DFT results

Nb3Al (Pm-3n), free-standing 0.86 nm diameter [110] nanowire, 24 atoms per repeat, as Al6Nb18; RPBE on rescaled r²SCAN geometries (remark: this method missed its lab check on elements' work functions); workfunction ϕ: 3.32 eV